First-principles data

## La3Ga3Ge in Imm2, (010) surface, film thickness 11.1 Å
r²SCAN results
workfunction: 3.45 eV

## V3Au2 in I4/mmm, (110) surface, film thickness 8.6 Å
TM results
workfunction: 4.72 eV

## Mn3Fe2Co in Cmm2, (010) surface, film thickness 3.9 Å
HSE06 results
remark: doubtful
workfunction: 4.63 eV

## Sc4AgZn2Al in R-3m, (10-10) surface, film thickness 6.8 Å
GGA-PBEsol results
workfunction: 3.51 eV

## Ni3Au2In2 in R-3m, (0001) surface, film thickness 6.7 Å
LDA results
workfunction: 4.97 eV

## Nb2Ni in I4/mcm, (100) surface, film thickness 12.3 Å
LDA results
workfunction: 3.92 eV

## PtAuSn4 in P4/mmm, (101) surface, film thickness 15.2 Å
r²SCAN results
workfunction: 4.24 eV

## mu-phase Ta6Ni7, (10-11) surface, film thickness 12.3 Å
LDA results
workfunction: 4.06 eV

## BaNiF6, (11-20) thin film, roughly 11 Å in thickness, outermost F sites occupied by Cl
HSE12 results
remark: doubtful: this k-mesh is coarse for a metal
workfunction: 5.76 eV

## MgZr3N4 in I4/mmm, (100) surface, film thickness 6.8 Å
HSE06 results
remark: doubtful
workfunction: 2.02 eV

## CaPdGa2Ge in I4mm, (100) surface, film thickness 6.2 Å
LDA results
workfunction: 3.95 eV

## ZrTaSi in P4/nmm, (100) surface, film thickness 5.7 Å
optB88-vdW results
workfunction: 4.24 eV